Computed values

monoclinic HfO2 (P21/c), In on Hf's site next to Ti on Hf's site, in its lowest form at each charge by HSE (remark: the pair may not be bound; the supercell may bias an open shell's anisotropy; not checked against measurements) => transition level above the valence band top at a hydrostatic volume change of -1.5% (-1/-2) 4.134 eV, transition level above the valence band top at a hydrostatic volume change of +1.5% (-1/-2) 3.986 eV, transition level above the valence band top at -2% biaxial strain in the (001) plane (-1/-2) 4.310 eV, transition level above the valence band top at +2% biaxial strain in the (001) plane (-1/-2) 3.864 eV, transition level above the valence band top at -1% strain under uniaxial stress along [100] (-1/-2) 4.105 eV, transition level above the valence band top at +1% strain under uniaxial stress along [100] (-1/-2) 3.994 eV
4H-carborundum, Be_Si-Ti_Si, most favourable atomic arrangement for each defect charge by HSE (remark: the spin is unsure; not checked against measurements) => transition level above the valence band top at a hydrostatic volume change of -1.5% (0/-1) 0.488 eV, transition level above the valence band top at a hydrostatic volume change of +1.5% (0/-1) 0.459 eV, transition level above the valence band top at -2% biaxial strain in the (001) plane (0/-1) 0.455 eV, transition level above the valence band top at +2% biaxial strain in the (001) plane (0/-1) 0.347 eV, transition level above the valence band top at -1% strain under uniaxial stress along [100] in the most favourable orientation (0/-1) 0.423 eV, transition level above the valence band top at +1% strain under uniaxial stress along [100] in the most favourable orientation (0/-1) 0.434 eV
diamond (carbon), Al_C-Be_C, most favourable atomic arrangement for each defect charge by HSE => transition level above the valence band top at a hydrostatic volume change of -1.5% (0/-1) 1.305 eV, transition level above the valence band top at a hydrostatic volume change of +1.5% (0/-1) 1.263 eV, transition level above the valence band top at -2% biaxial strain in the (001) plane in the most favourable orientation (0/-1) 1.304 eV, transition level above the valence band top at +2% biaxial strain in the (001) plane in the most favourable orientation (0/-1) 1.066 eV, transition level above the valence band top at -1% strain under uniaxial stress along [110] in the most favourable orientation (0/-1) 1.228 eV, transition level above the valence band top at +1% strain under uniaxial stress along [110] in the most favourable orientation (0/-1) 1.241 eV
monoclinic zirconium(IV) oxide (P2_1/c), La_Zr-Y_Zr, most favourable atomic arrangement for each defect charge by HSE (remark: the pair may not be bound; its two charges lie on unlike sites or axes; not checked against measurements) => transition level above the valence band top at a hydrostatic volume change of -1.5% (0/-2) 1.130 eV, transition level above the valence band top at a hydrostatic volume change of +1.5% (0/-2) 1.097 eV, transition level above the valence band top at +2% biaxial strain in the (001) plane (0/-2) 1.053 eV, transition level above the valence band top at -1% strain under uniaxial stress along [100] (0/-2) 1.163 eV, transition level above the valence band top at +1% strain under uniaxial stress along [100] (0/-2) 1.053 eV